Compound & Functional & Remark & Electron Schottky barrier [eV] & Hole Schottky barrier [eV] \\
\hline
hafnium digermanide/F-terminated diamond (110) interface & r2SCAN with HSE06 band edges & this method failed its lab check & 0.24 & 5.06 \\
ScAg4 on 4H-SiC(000-1) & r2SCAN with HSE06 band edges & this method failed its lab check & 1.57 & 1.56 \\